Task: estimate the HSE06 on r²SCAN geometries result for an In atom (neighbours O at 2.06, 2.08, 2.14, 2.19 and 2.23 Å; nearest metal Zn at 3.06 Å; 5.03 Å from the defect) at interstitial H (charge 0; as H on metal; nearest metals Zn at 1.7 Å, Zn at 1.7 Å, Zn at 2.6 Å, Zn at 2.7 Å and Zn at 3.0 Å) in a-InGaZnO₄ cooled at a rate of 270 × 10¹² K/s (remark: a learned potential made the glass; this form is never the stable one in HSE06).
Answer: net s spin on the atom (in its PAW sphere) -0.001 electrons, net p spin on the atom (in its PAW sphere) 0.000 electrons and net d spin on the atom (in its PAW sphere) 0.000 electrons

Task: estimate the RPBE//rev-vdW-DF2 result for (CH3)3CN adsorbed on Mo/N-terminated β-Mo2N(001) (remark: the same calculation in rev-vdW-DF2 missed its lab check).
Answer: formation energy (against CH4(g), NH3(g) and H2(g)) 3.39 eV

Task: estimate the ωB97M-V//r²SCAN+rVV10 result for tricarbonyl(trimethylenemethane)ruthenium adsorbed on a full inhibitor layer of trimethoxy(phenyl)silane (bound by SiPh(OMe)3 + H* → SiC8H11O2* + CH4O; 2.1 per nm²), less one molecule per cell, on amorphous SiO₂ surface with an OH density of 4.1 nm⁻² (1.45 nm² periodic slab model) (remark: not checked against measurements; one patch of a glass that a learned potential made; the reference layer relaxed to a lower form; the slab has a lower form).
Answer: molecular adsorption energy (negative if bound) -0.83 eV

Task: estimate the rev-vdW-DF2//r²SCAN+rVV10 result for the reaction O-H* + (O)2Hf(C5H5)(NMe2)* → (O)3Hf(C5H5)* + HNMe2 (later ligand exchange; following O-H* + HfCp(NMe2)3 → O-Hf(C5H5)(NMe2)2* + HNMe2 and then O-H* + O-Hf(C5H5)(NMe2)2* → (O)2Hf(C5H5)(NMe2)* + HNMe2; the grafted Hf is bonded to three O of the surface) on hydroxylated monoclinic HfO₂(1̄11) surface with terminal and bridging OH densities of 2.3 and 2.3 nm⁻², respectively (1.31 nm² simulation cell) (remark: r2SCAN+rVV10 missed its lab check on barriers).
Answer: activation barrier 1.31 eV, reverse barrier (from the adsorbed products) 1.28 eV and overall barrier (largest rise from any state to a later one, desorption included) 1.31 eV

Q: What does RPBE ΔSCF on r²SCAN+rVV10 geometries give for a C atom (bonded to 3 H and C; C-C 1.52 Å) of intact adsorbed SiMe3(NEt2) on Ru(0001) surface with a 1/4 ML p(2×2) oxygen adlayer in hcp hollow sites (adsorption density 0.99 nm⁻²) (remark: its lab check passed, but had no case like this; the hole is probably overscreened in this small cell)?
A: The core-level C 1s binding energy (from the Fermi level, calibrated to one measured line) is 285.09 eV.

Q: What does r²SCAN + Landauer transport give for Cu at the grain boundary of a Σ13 (510)[001] symmetric tilt bicrystal of bcc Mo (interstitial solute, 1.32×10¹⁴ atoms/cm²) (remark: this method missed its lab check on pure metals' clean boundaries; may not be converged)?
A: The specific resistance added to the clean boundary's is 0.019 fΩ m², the specific resistance is 0.608 fΩ m², the mean electron reflection probability is 42.8 % and the Landauer conductance per area is 0.7053 ×10¹⁵ S/m².

Q: What does DFT-r2SCAN give for a Zn atom (neighbours O at 1.89, 1.92 and 1.96 Å; nearest metal Zn at 2.75 Å; 1.67 Å from the defect) at an O vacancy (charge +1; the missing O was bonded to 1 In and 3 Zn; nearest metals Zn at 1.3 Å, Zn at 1.7 Å, Zn at 2.3 Å, In at 2.6 Å and Zn at 3.3 Å) in amorphous In-Zn oxide (In:Zn = 1:5) (remark: a learned potential made the glass; it may ionize in a larger cell; this form is never the stable one in HSE06)?
A: The net s spin on the atom (in its PAW sphere) is 0.042 electrons, the net p spin on the atom (in its PAW sphere) is 0.049 electrons and the net d spin on the atom (in its PAW sphere) is 0.010 electrons.

Q: What does r²SCAN on HSE06 geometries give for Sc on Si's site in diamond cubic Si (Fd-3m) (charge 0, spin 1/2, about Cs symmetry, nucleus: Si with 4 Si at 2.35 to 2.36 Å, 7.19 Å from the atom with the most spin) (remark: sensitive to the k-mesh; the isotropic part lacks core polarization)?
A: The isotropic ²⁹Si hyperfine coupling a is -4.69 MHz and the axial ²⁹Si hyperfine coupling b (A∥ = a + 2b) is -1.30 MHz.

Task: estimate the LAK on r²SCAN geometries result for an In atom (bonded to 6 O; 3.65 Å from the defect) at an O vacancy (charge 0; the missing O was bonded to 2 In, 1 Ga and 1 Zn; nearest metals In at 1.4 Å, Ga at 1.7 Å, Zn at 2.5 Å, In at 2.5 Å and In at 3.7 Å) in amorphous In-Ga-Zn oxide (In:Ga:Zn = 3:1:1) (remark: such values missed their lab check, which had only other elements; a learned potential made the glass).
Answer: quadrupole coupling C_Q of ¹¹⁵In 103 MHz

Task: estimate the r²SCAN+rVV10 on rescaled rev-vdW-DF2 geometries result for F-doped W(100) (one substitutional dopant, site 3.1 Å below the surface) (F does not stay on-site when relaxed) (remark: the same calculation in rev-vdW-DF2 missed its lab check on pure metals).
Answer: substitution energy (F taken from gaseous HF minus ½ H2, W returned to solid W) 4.66 eV and segregation energy (from the like site 4.6 Å deep, negative if this site is favored) -0.54 eV

Q: What does DFT (LDA) give for the tetragonal (P42/nmc) phase of Hf₀.₅Zr₀.₅O₂ doped with Sm on 6.25% of cation sites, with 1.56% of the O sites vacant for charge compensation (fully relaxed, single Hf₁₅Zr₁₅Sm₂O₆₃ SQS) (remark: not checked against measurements)?
A: The mean optical permittivity is 5.35.

Q: What does ωB97M-V/SMD//B3LYP-D4 give for Ge–Si bond scission in aqueous Ge(SiH₃)(OH)₂-SiH₃, a molecular model of SiGe, by H2O with the aid of HF (microsolvated by 3 additional H2O, c(etchant) = 1 mol/L, direct path without an adduct) (remark: this method missed its lab check; ωB97M-V's barriers for Ge and SiGe are far above those from measured etch rates)?
A: The gas-phase electronic part of the Gibbs energy barrier at 25 °C is 121.3 kJ/mol, the continuum solvation part of the Gibbs energy barrier at 25 °C is -14.2 kJ/mol, the zero-point part of the Gibbs energy barrier at 25 °C is 0.7 kJ/mol, the thermal enthalpy part of the Gibbs energy barrier at 25 °C is -3.1 kJ/mol and the entropic (-TΔS) part of the Gibbs energy barrier at 25 °C is 57.6 kJ/mol.